r²SCAN on HSE06 geometries gives a Ca dopant on a Ga site complexed with a Si dopant on a Ga site in alpha-gallium(III) nitride (charge +1, spin 1/2, about C1 symmetry, nucleus: N with 3 Ga at 1.96 to 1.98 Å and 1 Ca at 2.26 Å, with the most spin) (remark: in a test radical the isotropic part was over 25% off the all-electron value) an isotropic ¹⁴N hyperfine coupling a of 43.8 MHz and an axial ¹⁴N hyperfine coupling b (A∥ = a + 2b) of 30.9 MHz. RPBE on rescaled rev-vdW-DF2 geometries predicts that Rh_Ta defect at a depth of 0.6 Å in N-terminated ε-TaN(10-11) (remark: the same calculation in rev-vdW-DF2 missed its lab check on pure metals) has a substitution energy (Rh taken from solid Rh, Ta returned to solid Ta) of 1.38 eV. RPBE//rev-vdW-DF2 predicts that the reaction Ru(EtCp)(dmpd)* → Ru(CH3C(CH)CHC(CH2)CH3)(EtCp)* + H* on Ru(10-15) precovered with 5.9 NH per nm² (1.69 nm² cell, dmpd: 2,4-dimethylpentadienyl) (remark: the layer rearranges into a higher form than its reference, and a lower one may exist; the search may have missed a lower arrangement of the layer) has an energy of the transition state relative to the gas-phase reactant of 0.84 eV and an energy of the transition state less that on the clean surface, both relative to the gas of 2.00 eV. ωB97M-V/SMD//B3LYP-D4 gives the first intermediate in the aqueous cleavage of the Si-Si bond of Si(SiH3)3-SiH3 (a cluster model of silicon) by OH⁻ with N(CH3)4⁺ (3 further explicit waters, etchant at 1 mol/L, its parts already together, associative path; at this point: adduct) a Si-Si Wiberg bond order (bond to the leaving group) of 0.97, an intrinsic atomic orbital charge on the central Si of 0.30 e, an intrinsic atomic orbital charge on the leaving Si of 0.36 e and a Si-O Wiberg bond order (new bond) of 0.44. HSE06-D3(BJ)//r²SCAN+rVV10 predicts that the reaction Mg-O-H* + ZnEt2 → Mg-O-ZnEt* + C2H6 (next cycle's ligand exchange; following O-H* + MgCp2 → O-Mg(C5H5)* + CpH and then O-Mg(C5H5)* + H2O → O-Mg(OH)* + CpH; the grafted Mg is bonded to two O and one OH of the surface) on α-cristobalite SiO2(101) with 4.9 single silanols per nm² (1.63 nm² cell) (remark: not checked against measurements; includes a rearrangement of the surface; other bonds change too; the starting surface has a lower form) has an adsorption energy before reaction (negative if bound) of -1.08 eV. transition-state theory on RPBE//r²SCAN+rVV10 gives the ligand transfer F* + BBr3 → Br* + BFBr2, which hands Br to a top Sc atom (originally bonded to 5 F) on 5-coordinated surface site of ScF3 (100) (cell area 1.62 nm²) (remark: r2SCAN+rVV10 missed its lab check on barriers; a higher saddle may lie on the way; a lower path may exist; the saddle covers only a later part of the step) a log10 of the rate constant of crossing the barrier in s⁻¹ (from the adsorbed state, 150 °C) of 9.3 and a log10 of the rate constant of crossing the barrier in s⁻¹ (from the adsorbed state, 250 °C) of 10.0. HSE06//r²SCAN+rVV10 gives the reaction 1/2 I2(g) → I(surface) on initially bare Ge(100), with buckled dimers (p(2×2)), after adsorbing 3.1 I per nm² (1.28 nm² cell) (remark: r2SCAN+rVV10 missed its lab check on metals) a mean reaction energy (from zero up to this coverage) of -1.46 eV and a mean reaction energy (from 1.6 per nm² up to this coverage) of -1.44 eV. PBEsol ΔSCF on r²SCAN+rVV10 geometries predicts that a Si atom (in H8NSi3; bonded to 2 H and N, and to O of the surface) of reacted trisilylamine (split into H8NSi3 (on Cu and O) and H (on Cu)) on bare Cu2O(111) (coverage 0.81 per nm²) (remark: not checked against measurements; another termination may be more stable; the surface is metastable, as it has a lower form; other products may be lower) has a core-level Si 2p3/2 binding-energy shift (relative to Si bonded to 3 H and N in gaseous SiH3(NSi2H6)) of -0.48 eV. RPBE//rev-vdW-DF2 gives the reaction Cu(P(CH3)3)(Cp)* → Cu(cyclo[CCHCHCHCH])(P(CH3)3)* + H* on Al/Cu-terminated θ-CuAl2(101) an energy of the transition state relative to the gas-phase reactant of 0.86 eV. r²SCAN+rVV10 predicts that diffusion of the interstitial C in bulk Al3Sc (remark: the same calculation in r2SCAN missed its lab check) has a migration barrier of 1.97 eV. r²SCAN ΔSCF on r²SCAN+rVV10 geometries gives a C atom (bonded to 3 H and N; one of 8 alike) of intact adsorbed Ti(NMe2)4 on clean Cu(111) (θ = 0.67 nm⁻²) (remark: its lab check passed, but had no case like this) a core-level C 1s binding energy (from the Fermi level, calibrated to one measured line) of 285.69 eV. RPBE on r²SCAN geometries predicts that an Ag dopant on a Ta site in Ta5N6 (space group P63/mcm) (lowest-energy inequivalent site) (remark: not checked against measurements) has a solution energy (against bulk Ag and bulk Ta) of 3.59 eV. PBEsol ΔSCF on r²SCAN geometries gives a Te vacancy in zinc blende cadmium telluride (charge 0, atom: Cd with 3 Te at 2.76 to 2.77 Å, 3.4 Å from the defect) (remark: such values missed their lab check, which had only other elements) a core-level Cd 3d binding-energy shift (relative to the perfect crystal) of 0.43 eV. rev-vdW-DF2 predicts that SiH3CH3* → SiH2CH3* + H* on the Ni-terminated δ-Ni2Si(100) surface (b < a < c setting) with 13.4 Si/nm² preadsorbed (A = 1.05 nm²) (remark: the surface itself rearranges) has a Si-H distance in the transition state (breaking bond) of 1.86 Å, a magnitude of the transition state's imaginary frequency (rigid slab) of 215 cm-1, a net Bader charge on the adsorbate in the transition state of -0.34 e and a zero-point correction to the forward barrier of -0.06 eV. HSE06 predicts that a Li dopant on a Zn site complexed with an interstitial F atom in IGZO (InGaZnO4) (space group P2/m) (no cation disorder, net spin moment per supercell 1 μB in charge state -1 and 0 μB in charge state -2) (remark: the pair isn't bound at some charges) has a mass-weighted displacement ΔQ between the charge states (-1/-2) of 3.92 amu^½ Å and a largest displacement of an atom between the charge states (-1/-2) of 0.48 Å. PBEsol on HSE06 geometries gives a Mg dopant on an In site complexed with a Ti dopant on an In site in bixbyite indium sesquioxide (space group Ia-3) (charge +1, spin 1/2, on the In site with 6 O at a mean 2.18 Å and the In site with 6 O at a mean 2.19 Å, about C1 symmetry, nucleus: In with 6 O at 2.10 to 2.48 Å, 4.6 Å from the atom with the most spin) (remark: a lower, rearranged state exists; the isotropic part lacks core polarization) an isotropic ¹¹⁵In hyperfine coupling a of -71.7 MHz and an axial ¹¹⁵In hyperfine coupling b (A∥ = a + 2b) of 3.28 MHz. PBEsol on rescaled r²SCAN geometries gives a free-standing 0.61 nm diameter [111] nanowire of TaC (space group Fm-3m) (20 atoms per repeat, as Ta10C10, 300 K, current along the wire) (remark: not checked against measurements) a ballistic conductance of 1.61 G₀, a ballistic conductance per cross-sectional area of 0.438 ×10¹⁵ S/m², a ratio to the bulk's ballistic conductance per area of 0.383, a ratio to the bulk's conductivity (at the same constant relaxation time) of 0.0759 and a share of the ballistic conductance in the majority spin channel of 75 %. transition-state theory on rev-vdW-DF2//r²SCAN+rVV10 predicts that the reaction O-H* + GeF4 → O-GeF3* + HF (first ligand exchange) on hydroxylated HfO2(-111) of the monoclinic phase, with 2.3 terminal and 2.3 bridging OH groups per nm² (simulation cell of area 1.31 nm²) (remark: r2SCAN+rVV10 missed its lab check on barriers; other bonds change too; the products lie above the transition state) has a log10 of the rate constant of crossing the barrier in s⁻¹ (from the adsorbed state, 100 °C) of -0.9, a log10 of the rate constant of crossing the barrier in s⁻¹ (from the adsorbed state, 200 °C) of 1.8, a log10 of the rate constant of crossing the barrier in s⁻¹ (from the adsorbed state, 300 °C) of 3.6 and a log10 of the rate constant of crossing the barrier in s⁻¹ (from the adsorbed state, 400 °C) of 4.8. rev-vdW-DF2 gives the reaction NH3* + O* → NH2* + OH* on Rh(111) precovered with 11.9 O per nm² (1.01 nm² cell) (remark: this method missed its lab check on clean surfaces' barriers) an activation barrier from the separately adsorbed reactants of 1.62 eV, a reverse activation barrier from the separately adsorbed products of 0.74 eV and an energy of the transition state less that on the clean surface, both relative to the gas of 1.60 eV. r²SCAN+rVV10 gives CO on monoclinic ZrO2(001) after fluorination to 7.5 bridging F per square nanometre (molecularly adsorbed at 0.93 per nm²) a net Bader charge on the adsorbate of 0.03 e and a vacuum level shift on adsorption of -0.28 eV. r²SCAN gives an O atom (bonded to 1 In, 1 Ga and 1 Zn; 3.54 Å from the defect) at interstitial H (charge +1; as a hydroxyl; nearest metals Zn at 2.3 Å, Zn at 2.4 Å, Zn at 2.8 Å, Zn at 2.9 Å and In at 2.9 Å) in a-In–Ga–Zn–O with cation ratio In:Ga:Zn = 1:3:6 (remark: such values missed their lab check; a learned potential made the glass) a quadrupole coupling C_Q of ¹⁷O of 5.47 MHz and a field-gradient asymmetry η of 0.74. PBEsol on HSE06 geometries predicts that a Mo dopant on a Ge site in rutile germanium oxide (space group P42/mnm) (charge 0, spin 1, about D2h symmetry, nucleus: Mo with 6 O at 1.97 to 1.99 Å, part of the defect and with the most spin) (remark: not checked against measurements) has a quadrupole coupling eQVzz/h of ⁹⁵Mo of 9.50 MHz. LAK on r²SCAN geometries predicts that an O atom (bonded to 3 In and 1 Ga; to 2 In and 1 Ga without the defect; 3.60 Å from the defect) at an O vacancy with one H 2.3 Å away (charge -1; as H on metal; the missing O was bonded to 4 In; the metals nearest to the vacant site are Ga at 1.6 Å, In at 2.2 Å, In at 2.3 Å, In at 2.6 Å and In at 3.7 Å) in amorphous indium gallium oxide with an atomic In:Ga ratio of 3:1 (remark: such values missed their lab check; a learned potential made the glass; it may ionize in a larger cell; metals trap two of the electrons, and in HSE06 such forms are almost never as stable as charge +1) has a quadrupole coupling C_Q of ¹⁷O of -2.08 MHz. r²SCAN with HSE06 band edges gives an interstitial Cr atom in rhombohedral yttrium oxyfluoride (space group R-3m) (remark: a lower state may be missing; an unsure finite-size correction) a zero phonon line (electron capture at charge +3) of 3.90 eV, a relaxation energy (electron capture at charge +3) of 2.24 eV and an emission width at 300 K (electron capture at charge +3) of 0.90 eV. r²SCAN on HSE06 geometries gives a Ca dopant on an Al site complexed with a Zn dopant on an Al site in alpha-aluminium oxide (charge -1, spin 1/2, about C1 symmetry, nucleus: Ca with 6 O at 2.08 to 2.34 Å, part of the defect, 4.11 Å from the atom with the most spin) a quadrupole coupling eQVzz/h of ⁴³Ca of -4.69 MHz and a net spin on the atom (in its Voronoi cell) of 0.014 electrons. r²SCAN+rVV10 predicts that a Ni dopant on a Bi site in rhombohedral bismuth(III) telluride (space group R-3m) has a distance from the Ni atom to its nearest neighbour, Te (charge +1) of 2.62 Å, a displacement of the Ni atom from the lattice site (charge +1) of 0.39 Å, a distance from the Ni atom to its nearest neighbour, Te (charge 0) of 2.62 Å, a displacement of the Ni atom from the lattice site (charge 0) of 0.28 Å, a distance from the Ni atom to its nearest neighbour, Te (charge -1) of 2.73 Å and a displacement of the Ni atom from the lattice site (charge -1) of 0.19 Å. LAK on r²SCAN geometries gives an O atom (bonded to 4 Zn; 2.91 Å from the defect) at an O vacancy (charge 0; the missing O was bonded to 1 Ga and 3 Zn; nearest metals Zn at 1.4 Å, Zn at 1.8 Å, Zn at 1.9 Å, Ga at 3.0 Å and Zn at 3.4 Å) in amorphous gallium zinc oxide with an atomic Ga:Zn ratio of 1:5 (remark: such values missed their lab check; a learned potential made the glass; includes a lasting rearrangement of the glass) a quadrupole coupling C_Q of ¹⁷O of 0.72 MHz. r²SCAN+rVV10 gives Sb-for-Si substitution at the commensurate interface of tetragonal MoSi2(110) with two-layer graphene (solute density one per 0.71 nm², 4:13 coincidence cell, 13.9° rotation, graphene strained by 2.1% and 1.8%) (remark: not checked against measurements; an idealized interface, with no sites tried inside the graphene) a free-surface segregation energy from a substitutional site in bulk MoSi2 (negative if bound) (solute on the graphene fracture surface) of 1.61 eV. r²SCAN+rVV10 gives a shorted metal-ferroelectric-metal structure of Pca2_1 Hf0.5Zr0.5O2(001) with N-terminated TiN(111) as top and bottom electrodes (8 cation planes thick, ordered alloy, rock-salt TiN strained to fit the film, abrupt single-domain model, polarization counted from cubic fluorite, with 1 O removed for each outermost cation at its top interface, polarized toward the top interface) (remark: not checked against measurements; an electrode reconstructed) an out-of-plane zero-field polarization of the structure in the film's middle (counted from cubic fluorite) of 45.1 μC/cm², an electric displacement field in the film's middle of 42.8 μC/cm² and an out-of-plane strain in the film's middle (relative to the bulk at the same in-plane lattice) of 0.4 %. harmonic transition-state theory on RPBE//rev-vdW-DF2 gives the reaction Al(C2H5)(Cp)* → Al(C2H5)* + (Cp)* on Al-terminated D023-ZrAl3(110) (remark: no saddle, as the path falls straight to the products) a log10 of the forward rate constant in s⁻¹ (200 °C) of 13.0, a log10 of the forward rate constant in s⁻¹ (300 °C) of 13.1, a log10 of the forward rate constant in s⁻¹ (400 °C) of 13.1 and a log10 of the backward rate constant in s⁻¹ (300 °C, per site at unit coverages) of 8.4. HSE06 gives a Be dopant on a Si site complexed with a P dopant on a Si site in 4H-silicon carbide (4H polytype, charge 0, spin 1/2, on the hexagonal site of Si and the quasi-cubic site of Si, about C1 symmetry, nucleus: P with 4 C at 1.78 to 1.84 Å, part of the defect, 4.51 Å from the atom with the most spin) (remark: the isotropic part lacks core polarization) an isotropic ³¹P hyperfine coupling a of 0.12 MHz and an axial ³¹P hyperfine coupling b (A∥ = a + 2b) of 1.06 MHz. PBEsol on r²SCAN geometries predicts that an extra Ni atom in amorphous SnO2 (mean over cells' lowest sites) (remark: not checked against measurements; a learned potential made the glass; charge or spin leaves the guest in some cells; this method may prefer other sites) has a transition level above valence band (+3/+2) of 0.50 eV.